First-principles data

Within HSE06 + SOC, holes in kesterite-type Ag2ZnGeSe4 is found to have a thermoelectric power at 900 K and a carrier density of 1e+18 cm⁻³ of 682 uV/K, a thermoelectric power at 900 K and a carrier density of 1e+19 cm⁻³ of 486 uV/K, a thermoelectric power at 900 K and a carrier density of 1e+20 cm⁻³ of 297 uV/K and a thermoelectric power at 900 K and a carrier density of 1e+21 cm⁻³ of 140 uV/K.

Electrons as charge carriers in SrSiTeO6 (P312) was studied in r2SCAN + SOC, where its thermoelectric power at 900 K and a carrier density of 1e+18 cm⁻³ equals -570 uV/K, its thermoelectric power at 900 K and a carrier density of 1e+19 cm⁻³ equals -373 uV/K, its thermoelectric power at 900 K and a carrier density of 1e+20 cm⁻³ equals -187 uV/K and its thermoelectric power at 900 K and a carrier density of 1e+21 cm⁻³ equals -59 uV/K.

Holes in half-Heusler YPdSb (F-43m) was studied in r2SCAN + SOC (remark: The undoped crystal's own electrons and holes change the coefficient by 10 μV/K or more up to 10¹⁸ per cm³ at 300 K, up to 10¹⁹ at 600 K and up to 10²⁰ at 900 K, and the second set's often at heavier doping and lower temperature too. Those values hang on the gap, and on giving electrons and holes the same relaxation time. HSE06 gives these bands a gap of 0.34 eV), where its thermoelectric power at 900 K and a carrier density of 1e+18 cm⁻³ equals 23 uV/K, its thermoelectric power at 900 K and a carrier density of 1e+19 cm⁻³ equals 55 uV/K and its thermoelectric power at 900 K and a carrier density of 1e+20 cm⁻³ equals 146 uV/K.

Electrons as charge carriers in FePSe (P21/c) was studied in HSE06 + SOC, where its thermoelectric power at 900 K and a carrier density of 1e+18 cm⁻³ equals -240 uV/K, its thermoelectric power at 900 K and a carrier density of 1e+19 cm⁻³ equals -533 uV/K, its thermoelectric power at 900 K and a carrier density of 1e+20 cm⁻³ equals -362 uV/K and its thermoelectric power at 900 K and a carrier density of 1e+21 cm⁻³ equals -180 uV/K.

Within r2SCAN + SOC, holes in LaScO2S (P4mm) is found to have a thermoelectric power at 900 K and a carrier density of 1e+18 cm⁻³ of 726 uV/K, a thermoelectric power at 900 K and a carrier density of 1e+19 cm⁻³ of 528 uV/K, a thermoelectric power at 900 K and a carrier density of 1e+20 cm⁻³ of 334 uV/K and a thermoelectric power at 900 K and a carrier density of 1e+21 cm⁻³ of 161 uV/K.

Within r2SCAN + SOC, electrons as charge carriers in Ru2HfSi (Fm-3m) (remark: The undoped crystal's own electrons and holes change the coefficient by 10 μV/K or more up to 10¹⁸ per cm³ at 300 K, up to 10¹⁹ at 600 K and up to 10²⁰ at 900 K, and the second set's often at heavier doping and lower temperature too. Those values, of which some even have their sign reversed, hang on the gap, and on giving electrons and holes the same relaxation time. HSE06 gives these bands a gap of 0.80 eV) is found to have a thermoelectric power at 900 K and a carrier density of 1e+18 cm⁻³ of 102 uV/K, a thermoelectric power at 900 K and a carrier density of 1e+19 cm⁻³ of 62 uV/K, a thermoelectric power at 900 K and a carrier density of 1e+20 cm⁻³ of -254 uV/K and a thermoelectric power at 900 K and a carrier density of 1e+21 cm⁻³ of -194 uV/K.

Within HSE06 + SOC, electrons as charge carriers in CdC6O4Cl2·3H2O (C2/c) is found to have a thermoelectric power at 900 K and a carrier density of 1e+18 cm⁻³ of -744 uV/K, a thermoelectric power at 900 K and a carrier density of 1e+19 cm⁻³ of -546 uV/K, a thermoelectric power at 900 K and a carrier density of 1e+20 cm⁻³ of -347 uV/K and a thermoelectric power at 900 K and a carrier density of 1e+21 cm⁻³ of -142 uV/K.

Electrons in Mg5CdS6 (C2/m) was studied in r2SCAN + SOC, where its thermoelectric power at 900 K and a carrier density of 1e+18 cm⁻³ equals -608 uV/K, its thermoelectric power at 900 K and a carrier density of 1e+19 cm⁻³ equals -410 uV/K, its thermoelectric power at 900 K and a carrier density of 1e+20 cm⁻³ equals -219 uV/K and its thermoelectric power at 900 K and a carrier density of 1e+21 cm⁻³ equals -68 uV/K.